Computed values

We ran DFT (LDA) on L12 Ni3Sn (Pm-3m) (remark: without LO-TO splitting) and found that its top zone-centre optical mode is 271 cm^-1.

We ran MACE-MPA-0 (machine-learned potential) on orthorhombic Ag2GeTe2O (Cmc21, orthorhombic) (remark: without LO-TO splitting) and found that its top zone-centre optical mode is 665 cm^-1.

We ran DFT-r2SCAN on InGa2PSb2 (P3m1) (remark: without LO-TO splitting) and found that its top zone-centre optical mode is 337 cm^-1.

We ran rVV10 on Hf2TiS3Se3 (R3) (remark: without LO-TO splitting) and found that its top zone-centre optical mode is 303 cm^-1.

We ran r²SCAN+D3(BJ) on rhombohedral ZnSb2Se (R3m, rhombohedral) (remark: without LO-TO splitting) and found that its top zone-centre optical mode is 219 cm^-1.

We ran HISS on tetragonal VGeO4 (I-4, tetragonal) (remark: without LO-TO splitting) and found that its top zone-centre optical mode is 1023 cm^-1.

When rhombohedral CaCu4P2 (R-3m, rhombohedral) is calculated with DFT-HSE06 (remark: without LO-TO splitting), the top zone-centre optical mode is 286 cm^-1.

When MgY3C (Pm-3m) (+1% uniaxial strain along [110]) is calculated with DFT-r2SCAN (remark: without LO-TO splitting), the top zone-centre optical mode is 275 cm^-1.

When cubic TaCu3 (Pm-3m, cubic) (on the lattice of TaCo3) is calculated with rev-vdW-DF2 (remark: without LO-TO splitting), the top zone-centre optical mode is 253 cm^-1.

We ran PET-OMat-S (machine-learned potential) on tetragonal BaAgIn6 (P4/mmm, tetragonal) (remark: without LO-TO splitting) and found that its top zone-centre optical mode is 159 cm^-1.

We ran r²SCAN+D3(BJ) on tetragonal Cu2CdCl4 (P-42m, tetragonal) (remark: without LO-TO splitting) and found that its top zone-centre optical mode is 278 cm^-1.

We ran DFT-PBEsol on IrIn6 (P4/mmm) (-3% biaxial strain in the (001) plane) (remark: without LO-TO splitting) and found that its top zone-centre optical mode is 169 cm^-1.